Compound & System & Method & Remark & Result \\
\hline
the reaction MoO2Cl2* → MoO2Cl* + Cl* on Mo(110) precovered with 10.7 H per nm² & 1.12 nm² cell & harmonic transition-state theory on rev-vdW-DF2 & this method missed its lab check on clean surfaces' barriers; the layer rearranges into a higher form than its reference, and a lower one may exist; it may split as it lands; may be too fast, as any rise to the separated fragments isn't counted & log10 of the forward rate constant in s⁻¹ (200 °C) 8.4; log10 of the forward rate constant in s⁻¹ (300 °C) 9.2; log10 of the forward rate constant in s⁻¹ (400 °C) 9.7 \\
reaction CH2CHCHCH2* + O* → CH2CHCCH2* + OH* on the Ru(10-15) surface & - & harmonic transition-state theory on r2SCAN+rVV10//rev-vdW-DF2 & the same calculation in rev-vdW-DF2 missed its lab check on barriers & log10 of the forward rate constant in s⁻¹ (200 °C, per site at unit coverages) -7.6; log10 of the forward rate constant in s⁻¹ (300 °C, per site at unit coverages) -4.0; log10 of the forward rate constant in s⁻¹ (400 °C, per site at unit coverages) -1.5; log10 of the backward rate constant in s⁻¹ (300 °C, per site at unit coverages) 1.2 \\